DFT results

RPBE//rev-vdW-DF2 gives Al(CH3)2Cl* → Al(CH3)Cl* + CH3* on Al/Rh-terminated RhAl(110) with 15.8 Rh/nm² preadsorbed (simulation cell of 1.01 nm² in the surface plane) (remark: no saddle, as the path falls straight to the products; the top lies below the separated reactants or products) an energy of the proposed path's top relative to the gas-phase reactant of -1.18 eV.
r2SCAN+rVV10//rev-vdW-DF2 predicts that the reaction H2O2* → 2 OH* on Mo(110) precovered with 12.5 CO per nm² (1.12 nm² cell) (remark: the same calculation in rev-vdW-DF2 missed its lab check on clean surfaces' barriers; any barrier to entering the layer is left out; no saddle was found on the path) has an energy of the proposed path's top relative to the gas-phase reactant of -1.06 eV.
RPBE//rev-vdW-DF2 gives the elementary step TaCl5* → TaCl4* + Cl* on TaSi2(10-12) (Si termination) with N(CH3)2 pre-adsorbed at 3.9 per nm² (simulation cell of 1.53 nm² in the surface plane) (remark: the layer rearranges into a higher form than its reference, and a lower one may exist; the barrier may be far too high, as the top wasn't joined to the reactant; no saddle, as the path falls straight to the products) an energy of the proposed path's top relative to the gas-phase reactant of 3.78 eV.
optB88-vdW//rev-vdW-DF2 predicts that the loss of one O atom from adsorbed O3 to the Ni(111) surface, leaving O2* and O* (remark: the same calculation in rev-vdW-DF2 missed its lab check; it probably has a faster way to split; no saddle, as the path falls straight to the products; further bonds break past the saddle) has an energy of the proposed path's top relative to the gas-phase reactant of -3.07 eV.
RPBE//rev-vdW-DF2 gives HCOOH* → COOH* + H* on Rh(211) at a MeCp precoverage of 1.7 nm⁻² (simulation cell of 1.78 nm² in the surface plane) (remark: the layer has a lower arrangement that the search missed; any barrier to entering the layer is left out; no saddle, as the path falls straight to the products) an energy of the proposed path's top relative to the gas-phase reactant of -0.15 eV.